A carbon substitutional on oxygen (CO) in monoclinic hafnia [P2_1/c] (charge +1, spin 1/2, on the O site with 3 Hf at a mean 2.08 Å, about C1 symmetry, nucleus: O with 3 Hf at 2.05 to 2.13 Å, 2.72 Å from the atom with the most spin) was studied in DD-PBE0 on HSE06 geometries (remark: the sign means little, as η is near 1), where its ¹⁷O quadrupole coupling constant equals -0.73 MHz.
Within HSE, Au on Si's site in α-quartz SiO2 [P3221] (charge 0, spin 1/2, about C1 symmetry, nucleus: O with 1 Si at 1.65 Å and 1 Au at 1.88 Å, with the most spin) (remark: the sign means little, as η is near 1) is found to have a ¹⁷O quadrupole coupling constant of -8.05 MHz and an EFG asymmetry (Vxx − Vyy)/Vzz of 0.95.
Within r2SCAN on HSE06 geometries, Al on Ga's site next to interstitial F in InGaZnO4 [P2/m] (Ga and Zn ordered in rows, charge +2, spin 3/2, about C1 symmetry, nucleus: O with 1 Ga at 1.91 Å and 2 Zn at 2.04 Å, 5.87 Å from the atom with the most spin) is found to have a ¹⁷O quadrupole coupling constant of -8.05 MHz and a spin density integrated over the atom's Voronoi cell of 0.582 electrons.